Crystal  Symmetry  System  Functional  Electron work function [eV]
CrTh2N3  Immm  (013) surface  PBEsol  3.45
LiSc2S3  P-3m1  (0001) face  r²SCAN  2.48
VNiB  Pnma  (210) face, non-spin-polarized  r²SCAN  4.87
V2Fe4BeSi  R-3m  (11-23) face, non-spin-polarized  r²SCAN  4.38
BaSrRuNbO6  P63/mmc  (10-10) face  r²SCAN  3.40
Mn4OsIr2Ga  P4/mmm  (113) surface  r²SCAN  4.58
WNi2B2  C2/m  (001) face, non-spin-polarized  PBEsol  5.10
Pd6S  P-31c  (11-22) face  r²SCAN  4.91